{"compound": "Ca2CrNbO6", "space_group": "P21/c", "system": "(010) surface, 11.0 Å film", "method": "r²SCAN+rVV10", "remark": "not the ground state", "electron affinity [eV]": 3.37}
{"compound": "Cu2CrS4", "space_group": "I-42m", "system": "two-dimensional structure, 1 layer thick", "method": "r²SCAN-L", "electron affinity [eV]": 5.08}
{"compound": "CsSnS3(110) surface", "space_group": "P-1", "system": "slab thickness = 14.4 Å", "method": "HSE", "electron affinity [eV]": 2.84}
{"compound": "Na3NbSe4(001) surface", "space_group": "I-43m", "system": "slab thickness = 14.7 Å", "method": "TASK", "electron affinity [eV]": 3.96}
{"compound": "H2P2ZrO6", "system": "N(O) center in a sheet, 1 in every 18 substituted", "method": "HSE", "remark": "doubtful", "electron affinity [eV]": 4.26}
{"compound": "SnTe2(110) surface", "space_group": "Pa-3", "system": "slab thickness = 7.9 Å", "method": "GGA-PBEsol", "remark": "doubtful: the cells may differ in a second way, such as a distortion that only some of them made, so their differences needn't come from the stated change", "electron affinity [eV]": 4.37}
{"compound": "TiVO4(010) surface", "space_group": "P2_1/m", "system": "slab thickness = 5.5 Å", "method": "r²SCAN", "electron affinity [eV]": 4.95}
{"compound": "LiBa2AgP2(11-20) surface", "space_group": "P-6m2", "system": "slab thickness = 4.4 Å", "method": "HSE", "electron affinity [eV]": 1.70}
{"compound": "Mg2Cd3S5", "space_group": "Imm2", "system": "(100) surface, 8.1 Å film", "method": "HSE", "electron affinity [eV]": 3.57}
{"compound": "BiInSe3(100) surface", "space_group": "Pnma", "system": "slab thickness = 4.9 Å", "method": "PBEsol+D3(BJ)", "electron affinity [eV]": 4.75}
{"compound": "LiC2HO2", "space_group": "P-1", "system": "(010) surface, 4.7 Å film", "method": "GGA-PBEsol", "electron affinity [eV]": 3.38}
{"compound": "HfPt3S8", "space_group": "C2/m", "system": "sheet, 1 layer", "method": "TASK", "electron affinity [eV]": 4.89}
{"compound": "Ra2Sn", "space_group": "Fm-3m", "system": "(111) surface, 19.6 Å film", "method": "r²SCAN", "electron affinity [eV]": 1.87}
{"compound": "Li2RaGeSe4(100) surface", "space_group": "I-42m", "system": "slab thickness = 10.5 Å", "method": "GGA-PBEsol", "electron affinity [eV]": 4.10}
{"compound": "BeCN2(110) surface", "space_group": "I-42d", "system": "slab thickness = 8.1 Å", "method": "HSE", "electron affinity [eV]": 1.43}
{"compound": "NbO2I", "space_group": "Pnma", "system": "sheet, 2 layers", "method": "LDA", "electron affinity [eV]": 4.99}